{"compound": "Ag3 Hf8 Ni1", "space_group": "P4/mmm", "method": "PBEsol", "formation energy from the elements [eV atom⁻¹]": -0.19}
{"compound": "NbAs", "space_group": "Cmcm", "method": "r2SCAN+SOC", "formation energy from the elements [eV atom⁻¹]": -0.72}
{"compound": "Cs2 Pt1 Te2", "space_group": "Immm", "method": "LDA", "remark": "doubtful: it includes the strain energy of another functional's geometry", "formation energy from the elements [eV atom⁻¹]": -0.85}
{"compound": "Mo1 Ni4", "space_group": "I4/m", "method": "SevenNet-0 (machine-learned potential)", "formation energy from the elements [eV atom⁻¹]": -0.14}
{"compound": "Mo1 Nb2 Te6", "space_group": "C2/m", "method": "vdW-DF2", "formation energy from the elements [eV atom⁻¹]": -0.27}
{"compound": "Mg1 Mn3 Ni3 Sc5", "space_group": "Imm2", "method": "PBEsol", "formation energy from the elements [eV atom⁻¹]": -0.05}
{"compound": "Hg1 Pb3 S1 Se3", "space_group": "Pm", "method": "LDA", "remark": "doubtful: it includes the strain energy of another functional's geometry", "formation energy from the elements [eV atom⁻¹]": -0.29}
{"compound": "ordered HgSe0.8Te0.2", "space_group": "R3m", "method": "BEEF-vdW", "remark": "doubtful: it includes the strain energy of another functional's geometry", "formation energy from the elements [eV atom⁻¹]": -0.05}
{"compound": "Cs6AgAuO2", "space_group": "P-6m2", "method": "HSE06", "formation energy from the elements [eV atom⁻¹]": -0.65}
{"compound": "Na2 S4 Sb1 Sc1", "space_group": "P2/m", "method": "HSE06", "remark": "doubtful: it includes the strain energy of another functional's geometry", "formation energy from the elements [eV atom⁻¹]": -1.29}
{"compound": "Br5 Cl1 Cs2 Sn1", "space_group": "I4mm", "method": "PET-MAD-S 1.6 (machine-learned potential)", "formation energy from the elements [eV atom⁻¹]": -1.61}
{"compound": "Al5 Ba1 Ni1 Pt1", "space_group": "Imm2", "method": "PBEsol", "formation energy from the elements [eV atom⁻¹]": -0.64}
{"compound": "Ca3 O8 V2", "space_group": "C2", "method": "PBEsol", "formation energy from the elements [eV atom⁻¹]": -2.84, "measured": "Ca3 O8 V2 (R3c): formation enthalpy = -3777.9 kJ/mol (298 K)"}
{"compound": "Al2 Bi1 Ga3 P4", "space_group": "R3m", "method": "optPBE-vdW", "formation energy from the elements [eV atom⁻¹]": -0.38}
{"compound": "Cr2 N5 Nb2 Ta1", "space_group": "P1", "method": "PET-OMat-S (machine-learned potential)", "formation energy from the elements [eV atom⁻¹]": -0.76}
{"compound": "Ge10 Pb1 Sn5", "space_group": "P3m1", "method": "MACE-MPA-0 (machine-learned potential)", "formation energy from the elements [eV atom⁻¹]": 0.09}
{"compound": "Ag2 Pd5 Zr1", "space_group": "I4/mmm", "method": "r²SCAN", "formation energy from the elements [eV atom⁻¹]": -0.48}
{"compound": "As1 Nb6 Sn2", "space_group": "P-62m", "method": "PET-MAD-S 1.6 (machine-learned potential)", "formation energy from the elements [eV atom⁻¹]": -0.28}
{"compound": "Al4 As1 Ga1 P4", "space_group": "R3m", "method": "PBEsol", "formation energy from the elements [eV atom⁻¹]": -0.51}
{"compound": "ZrSiC2", "space_group": "P63mc", "method": "LDA", "formation energy from the elements [eV atom⁻¹]": 0.02}
{"compound": "stannite-type Cu2CdSiTe4", "method": "PBEsol", "formation energy from the elements [eV atom⁻¹]": -0.14}
{"compound": "Ag1 Ge1 Zr1", "space_group": "P4/nmm", "method": "BLYP", "formation energy from the elements [eV atom⁻¹]": -0.33}
{"compound": "Cu8 In2 Sb1", "space_group": "C2/m", "method": "LDA", "remark": "doubtful: it includes the strain energy of another functional's geometry", "formation energy from the elements [eV atom⁻¹]": 0.13}
{"compound": "Al5 Co6 Ga1", "space_group": "Cmmm", "method": "SevenNet-0 (machine-learned potential)", "formation energy from the elements [eV atom⁻¹]": -0.59}